AK13 gives Ca₄ZnCdAs₄ in Cm a mean clamped-ion dielectric constant of 8.203 and a polarization-averaged long-wavelength refractive index of 2.864. BLYP predicts that double perovskite strontium aluminum tantalate has a mean clamped-ion dielectric constant of 4.224, a polarization-averaged long-wavelength refractive index of 2.055 and a birefringence (ne − no) of 0.000. DFT-PBEsol predicts that LaAuSO2 in P21 has a mean clamped-ion dielectric constant of 6.224 and a polarization-averaged long-wavelength refractive index of 2.495. DFT-PBEsol predicts that La₂Y₂O₄TeSe in Amm2 has a mean clamped-ion dielectric constant of 6.749 and a polarization-averaged long-wavelength refractive index of 2.598. r2SCAN+D3(BJ) gives ordered Mg₀.₅Cd₀.₅O in R3m (remark: doubtful) a mean clamped-ion dielectric constant of 3.983 and a polarization-averaged long-wavelength refractive index of 1.996. r2SCAN+D3(BJ)-ATM predicts that GeSe2 in I-42d (-1.5% biaxial strain in the (110) plane) has a mean clamped-ion dielectric constant of 6.595 and a polarization-averaged long-wavelength refractive index of 2.568. Experimentally, unstrained GeSe2 (phase not stated) has a refractive index of 3.32 (at 589 nm, greatest principal value). EV93 gives barium zinc oxide in P3₁21 (uniaxially strained by -2.4% along [0001]) a mean clamped-ion dielectric constant of 3.972, a polarization-averaged long-wavelength refractive index of 1.993 and a birefringence (ne − no) of 0.003. AK13 predicts that ZnSiGeO₅ in C2/c has a mean clamped-ion dielectric constant of 3.197 and a polarization-averaged long-wavelength refractive index of 1.788.